Calculated properties

According to r²SCAN+rVV10, a random solid solution of Hf(S0.872O0.128)2 in P-3m1 has a formation energy per atom of -2.0 eV atom⁻¹. According to r²SCAN+rVV10 with HSE06 band edges, substitutional Mg on the Al site in Ga7AlSb8 in F-43m has a transition level ε(0/-1) measured from the VBM of 0.02 eV and a transition level ε(0/-1) measured down from the CBM of 0.91 eV.